Calculated properties

barium iridium oxide Ba2IrO6 (Fm-3m) / PBEsol (remark: without LO-TO splitting) / top zone-centre optical mode 731 1/cm
CdMg3S2Te2 (Pm) / r2SCAN / shortest Te–neighbor distance in the first coordination shell 2.724 Å / longest Te–neighbour distance in the first coordination sphere 2.805 Å